| formula | symmetry | case | functional | result |
|---|---|---|---|---|
| ordered Mg0.5Zn0.5SiO3 (001) | #15 | 5.0 Å film | r²SCAN+D3(BJ) | electron affinity χ 2.58 eV |
| K2CuVS4 | #70 | As_S center, 1 in 16 | PET-OMat-S (machine-learned potential) | substitution energy 2.16 eV |
| CoAuSn6 | #148 | - | DFT-PBEsol | theoretical band gap 0.00 eV |
| SrMg3Cu | P21/m | - | DFT-PBEsol | electronic DOS in a window of about ±0.2 eV centered on the Fermi energy 0.544 states/eV per atom |